Calculated properties

r2SCAN gives Rh2O3(II)-type In₂O₃(001) (terminated by a half layer of O, with O and In beneath, from the bulk band edges) an ionisation energy of 7.07 eV. Experiment gives In2O3 (Ia-3) an ionisation energy of 8.15 eV.